DFT results

[TASK] gallium vacancy in the vicinity of the interface between a pseudomorphic In₀.₅Ga₀.₅As layer and InP(001), 8.1 Å into the In0.5Ga0.5As from interface 1, at a site bonded to 4 As (remark: one site in one model; shallow levels aren't counted; the defect moves or rebonds away from this site): equilibrium trap charge state with the Fermi level at Ev of In₀.₅Ga₀.₅As = 1 e, stable charge state at the CBM of In₀.₅Ga₀.₅As = -3 e
[r²SCAN] a Ga dangling bond (backed by two As and one O) with Si in place of the Ga near the interface of Al2O3 on cation-terminated In0.5Ga0.5As(001), 0.3 Å into the In0.5Ga0.5As from interface 2, the lower cation-terminated (001) face of In0.5Ga0.5As against Al2O3 (remark: one site in one model; shallow levels aren't counted): equilibrium trap charge state with the Fermi level at Ev of In₀.₅Ga₀.₅As = 2 e, stable charge state at the CBM of In₀.₅Ga₀.₅As = 1 e